First-principles data

r2SCAN meta-GGA predicts that orthorhombic BiO4V (space group Pbcn, no. 60) has a calculated density of 6.74 g cm⁻³, a formation energy ΔEcp relative to the most competing phases of 8 meV per atom and an atomization energy per atom of 5.16 eV atom⁻¹. In experiments on it, the density is 6.63 g/cm³ (pucherite, calculated from unit cell, X-ray).
r2SCAN+rVV10, for the best-conducting or the mean polarisation predicts that tetragonal Fe7Ga (space group P4/mmm, no. 123) (remark: above a zero of ε1 at 2.03 eV that is too damped to count) has an energy of the first plasmon for the polarisation of highest conductivity or averaged over polarisations of 16.28 eV.
PBE0 gives orthorhombic F7KSnZr (space group Pnma, no. 62) a ΔEf of -3.27 eV atom⁻¹.
r2SCAN meta-GGA gives monoclinic CdO6Pb2Te (space group C2/c, no. 15) a G of 38 GPa and an elastic modulus (E) of 102 GPa.
r2SCAN meta-GGA gives hexagonal Al2CoZr6 (space group P-62m, no. 189) a calculated density of 6.04 g cm⁻³, a formation energy ΔEcp relative to the most competing phases of 9 meV per atom, an atomization energy per atom of 5.45 eV atom⁻¹ and a density of states at the Fermi energy of 1.00 per eV per atom. Measurements on it find a density of 6.08 g/cm³ (β1-K2UF6 type, X-ray density, X-ray powder diffraction).
isotropic Eliashberg theory in r2SCAN predicts that Sc3CO2 (space group Immm) has a superconducting critical temperature Tc from the isotropic Eliashberg equations of 0.0 K.
HSE06 with independent particles, at long wavelengths gives cubic KO3Ta (space group Pm-3m, no. 221) (wavelength: 589) a zero-frequency refractive index n(0) from HSE06 bands in the IPA of 2.05 and a zero-frequency IPA birefringence from the HSE06 band structure of 0.000. Measurements on it find a refractive index of 2.24 (cubic perovskite, single crystal, paraelectric phase).
HSE06, on the structure from r2SCAN predicts that tetragonal Ca2ClFeO3 (space group P4/nmm, no. 129) has an ε∞ of 3.91.